Simulation summary

Task: estimate the transition-state theory on rev-vdW-DF2//r2SCAN+rVV10 (no better than guessing on published processes) result for the initial uptake of trichloro(cyclopentadienyl)hafnium after the inhibitor (dimethylamino)trimethylsilane (100 Pa; a full layer wherever it stays) on bare Cu(111) vs. a-SiO₂ (4.1 OH/nm²) (precursor at 10 Pa) (remark: this method missed its lab check on sticking probabilities; first steps on ideal surfaces, not a film's selectivity; one patch of a glass that a learned potential made; the limits are for a further step that takes 1 s or no time; the slab has a lower form; this approach missed its lab check on selectivity; uptake on SiO2 may be too high).
Answer: lower limit of log10 of the uptake rate on Cu(111) over that on SiO2 (150 °C) 15.3, lower limit of log10 of the uptake rate on Cu(111) over that on SiO2 (250 °C) 10.2, upper limit of log10 of the uptake rate on Cu(111) over that on SiO2 (150 °C) 24.8 and upper limit of log10 of the uptake rate on Cu(111) over that on SiO2 (250 °C) 20.7

Task: estimate the HSE06 ΔSCF on r2SCAN+rVV10 geometries result for a Mg atom (bonded to 5 O of the surface) of the adsorbed product of the step O-H* + O-Mg(C5H5)* → (O)2Mg* + CpH (earlier: MgCp2 binds at O-H and loses Cp as CpH) on amorphous InGaZnO₄ with 6.9 OH groups/nm² (coverage 0.86 per nm²) (remark: not checked against measurements; one small patch, and a learned potential made the glass; the surface is metastable, as it has a lower form; the product may have lower forms).
Answer: core-level Mg 2p3/2 binding-energy shift (relative to Mg bonded to 10 C in gaseous MgCp2) -1.33 eV

Q: What does rev-vdW-DF2 give for CH₃CCC(CH₃)O on Mo(110) (remark: this method missed its lab check)?
A: The adsorption energy (negative if bound) is -4.94 eV and the formation energy (against CH4(g), H2O(g) and H2(g)) is 2.52 eV.

Q: What does DFT (PBEsol) give for the band of the N-H stretch of hydrogen-bonded NH bonded to two Si (one mode per cell) at the reacting site after the step N-H* + SiH3(NiPr2) → N-SiH3* + HNiPr2 on β-Si₃N₄(0001) with surface densities of 6.0 nm⁻² for NH₂ and 6.0 nm⁻² for NH (1.5 nm² cell) (remark: not checked against measurements; the product may have lower forms)?
A: The infrared intensity (per cell, field normal to the surface) is 46 km/mol.

Task: estimate the HISS result for a regular O atom near the interface of amorphous Al2O3 on amorphous InGa3Zn2O8 (6.5 Å into the amorphous InGa3Zn2O8 from interface 2, total charge +1, reaction: O-H → H on another O, sought towards the channel's middle) (remark: one path at one site in one model; not checked against measurements).
Answer: reverse barrier 0.47 eV

Q: What does dielectric-dependent r2SCAN hybrid on r2SCAN geometries give for the non-dissociated 60° dislocation in CdTe (cadmium telluride) (F4̄3m) (Burgers vector 1/2⟨110⟩, line along ⟨110⟩, glide plane (111), core structure: glide set, with a 5/7 ring and a single period, dipole array with cores 22 Å apart) (remark: the same calculation in r2SCAN missed its lab check; depends a little on where the elastic correction puts the line; the structures' cores lie at unlike spacings)?
A: The core energy above that of the lowest structure in r2SCAN (mean of the Cd and Te cores) is 0.040 eV/Å.

Task: estimate the LAK ΔSCF on r2SCAN geometries result for an O atom (neighbours Zn at 1.99 Å (which has 4 O), Zn at 2.04 Å (5 O), Zn at 2.05 Å (5 O), In at 2.14 Å (5 O); 3.56 Å from the defect) at an O vacancy (charge 0; the missing O was bonded to 2 In and 2 Zn; nearest metals In at 1.7 Å, Zn at 2.3 Å, In at 2.5 Å, Zn at 2.6 Å and Zn at 3.1 Å) in amorphous In-Zn oxide (In:Zn = 1:3) (remark: not checked against measurements; a learned potential made the glass; it may ionize in a larger cell; includes a lasting rearrangement of the glass).
Answer: core-level O 1s binding-energy shift (relative to its element's mean in the defect-free film) -0.24 eV

Q: What does PBE0-D3(BJ)/SMD//B3LYP-D4 with 12 explicit outer waters give for the acid–base equilibrium [Fe(H₂O)₆]²⁺ ⇌ H⁺ + [Fe(OH)(H₂O)₅]⁺ in aqueous medium (remark: the same calculation in ωB97M-V/SMD missed its lab check; the method's mean absolute error on like measurements is 2.2 log units)?
A: The pKa at 25 °C is 5.7.